Simulation summary

gaseous InMe3(SMe2) (name: (dimethyl sulfide)trimethylindium) was studied in binary-encounter-Bethe (BEB) theory on G0W0 levels//ωB97X-D3(BJ) (remark: not checked against measurements), where its electron-impact ionisation rate coefficient for Maxwellian electrons at kT = 2 eV equals 9.1e-16 m³/s, its electron-impact ionisation rate coefficient for Maxwellian electrons at kT = 3 eV equals 6.4e-15 m³/s, its electron-impact ionisation rate coefficient for Maxwellian electrons at kT = 5 eV equals 3.8e-14 m³/s and its electron-impact ionisation rate coefficient for Maxwellian electrons at kT = 10 eV equals 1.9e-13 m³/s.
An ordered monolayer of the carboxylic acid C8H8O2 (R-COOH → RCOO* + ½ H2, R = benzyl) on clean Rh(111) was studied in optB88-vdW on rev-vdW-DF2 geometries (remark: not checked against measurements; a small difference, which magnifies errors), where its differential reaction energy per molecule from 3.22 to 4.02 molecules/nm² (negative = favorable) equals -1.7 eV and its differential reaction energy per molecule from 4.02 to 4.60 molecules/nm² (negative = favorable) equals 0.0 eV.
Within DD-r²SCAN + one-dimensional multiphonon theory with HSE06 coupling, the point defect C(O) in HfZrO₄ (hafnium zirconate) (Pc) (O site, 2 Hf + 2 Zr neighbours at a mean 2.19 Å, net moment 0 μB at charge +2 and 1 μB at charge +1, metastable form at charge +2) (remark: one charge is never the lowest (negative U); other routes probably dominate; depends on where the coupling is taken; such values missed their lab check badly, and real capture can be far faster) is found to have an electron capture cross section by direct multiphonon emission at room temperature for the defect in charge state +2 of 4.1e-21 cm².
V_Si near the HfO₂/Si(001) interface (interface 1: upper (001) face of Si next to HfO₂, distance into Si: 1.7 Å, site coordination: 4 Si) was studied in HISS (remark: one site in one model; the defect moves or rebonds away from this site; includes a wider rearrangement of the stack; not converged with the cell's size; the same calculation in HSE06 missed its lab check), where its effective electron correlation energy, U_eff, of the defect in charge state +1 equals 0.17 eV and its effective electron correlation energy, U_eff, of the defect in charge state 0 equals 1.60 eV.
An O atom (bonded to 2 In and 1 Ga; 2.68 Å from the defect) at an O vacancy holding two H (charge 0; as two H on metals; the missing O was bonded to 2 In and 2 Ga; nearest metals Ga at 2.0 Å, Ga at 2.0 Å, In at 2.6 Å, In at 2.6 Å and Ga at 3.5 Å) in amorphous In-Ga-O with In:Ga = 2:1 was studied in LAK on r²SCAN geometries (remark: such values missed their lab check; a learned potential made the glass), where its C_Q(¹⁷O) equals 4.99 MHz.
Within optB86b-vdW on r²SCAN geometries, Na on Ti's site in TiC (Fm-3m) (remark: not checked against measurements) is found to have a dissolution energy of Na with elemental bulk Na and Ti as reference states of 7.72 eV.
Within LAK on r²SCAN geometries, an O atom (bonded to 4 In; 2.87 Å from the defect) at interstitial H (charge -1; as H on metal; nearest metals In at 2.1 Å, In at 2.2 Å, In at 2.4 Å, In at 2.5 Å and In at 3.2 Å) in a-In₂O₃ (remark: such values missed their lab check; a learned potential made the glass; usually not the lowest form at this charge; includes a lasting rearrangement of the glass) is found to have a C_Q(¹⁷O) of -2.94 MHz.
Within r²SCAN + T-matrix and Boltzmann transport, the point defect F(O) in ZnInGaO₄ (IGZO) (R3m) (ordered model, O site with 1 Ga and 3 Zn neighbors, q = +1, defect density 1e20 cm⁻³, without phonon-carrier scattering) (remark: this method missed its lab check on dopants that give free carriers; the defect's scattering is probably a little low; the real, disordered material conducts heat much less well) is found to have a mean phonon relaxation rate due to defect scattering at 0.5 THz of 0.0089 ns⁻¹ and a mean phonon relaxation rate due to defect scattering at 1 THz of 0.26 ns⁻¹.
Within DFT (PBEsol), Si diffusion along the coincidence interface of Cu(111) with bcc Ta(110) (14:10 coincidence cell, rotation angle 10.2°, Ta strained by 3.1% and -2.7%) (remark: the same calculation in r2SCAN missed its lab check; an idealized interface) is found to have a segregation energy relative to the most stable site in bulk Cu (negative = favourable) of -0.32 eV.
an extra Bi atom in porous organosilicate glass (SiCOH) with two methyl groups to three Si (q = +1, average of the lowest-energy sites of the cells) was studied in DFT (r2SCAN) (remark: the glass is a bond-switching model), where its Bader charge on the Bi atom equals 1.15 e and its spin moment of the whole cell (N↑ − N↓) equals 0.7 μB.
Within ωB97M-V//ωB97X-D3(BJ), the product complex of the gas-phase protonolysis ReF₆ + CH₃CH(CH₃)OH → Re(CH₃CH(CH₃)O)F₅ + HF (calculated as a doublet) (remark: not checked against measurements; strong spin-orbit coupling is left out) is found to have a relative enthalpy ΔH at 298 K (isolated reactants taken as zero) of -83.8 kJ mol⁻¹.
Within r²SCAN molecular dynamics, the recoil ejection of Ti from the surface of fluorinated anatase TiO2(001), with 4.7 terminal F per nm² (kick along the outward normal to the Ti atom, which has 5 Ti-O bonds to the surface and lies 1.67 Å below the highest atom, 1.28 nm² cell at 0 K, one trajectory after a recoil of 15.93 eV, the departing fragment being the kicked atoms with any ligands that hung on them, less any that have broken away) is found to have a force opposing the fragment's departure at 6.91 fs of 7.09 eV/Å, a force opposing the fragment's departure at 14.71 fs of 5.59 eV/Å, a force opposing the fragment's departure at 22.19 fs of 7.21 eV/Å, a force opposing the fragment's departure at 33.7 fs of 6.91 eV/Å, a force opposing the fragment's departure at 48.89 fs of -3.85 eV/Å and a force opposing the fragment's departure at 65.46 fs of 6.17 eV/Å.